According to ωB97X-D3(BJ), an intermediate of the gas-phase silylation PtCl2(CO)2 + SiH2Cl2 → Pt(SiHCl2)Cl(CO)2 + HCl (singlet, whose only reacting bonds are the old Pt-Cl and the new Pt-Si) has a Pt-Cl distance (bond that the reaction breaks) of 2.31 Å, a Pt-Cl Mayer bond order (bond that the reaction breaks) of 0.74, a H-Si distance (bond that the reaction breaks) of 2.62 Å, a H-Si Mayer bond order (bond that the reaction breaks) of 0.06, a Pt-Si distance (bond that the reaction forms) of 2.33 Å and a Pt-Si Mayer bond order (bond that the reaction forms) of 0.78.
At the LC-ωPBE-D3(BJ)/SMD//B3LYP-D4 level, the aqueous cleavage of the Si-Si bond of SiH2(OH)-Si(SiH3)(GeH3)2 (a cluster model of SiGe) by HF2⁻ (3 further explicit waters, etchant at 1 mol/L, associative path) (remark: this method missed its lab check) shows a Gibbs energy of the reactant complex relative to the separated reactants (25 °C) of 22.3 kJ/mol, a Gibbs energy of the first transition state relative to the separated reactants (Si-F forms and 2 H transfers, 25 °C) of 50.9 kJ/mol, a Gibbs energy of the first intermediate relative to the separated reactants (adduct, 25 °C) of 32.1 kJ/mol, a Gibbs energy of the second transition state relative to the separated reactants (Si-Si breaks, 25 °C) of 57.7 kJ/mol, a Gibbs energy of the second intermediate relative to the separated reactants (with the bond broken and a new group on the center, 25 °C) of 48.1 kJ/mol and a Gibbs energy of the third transition state relative to the separated reactants (H transfer, 25 °C) of 56.6 kJ/mol.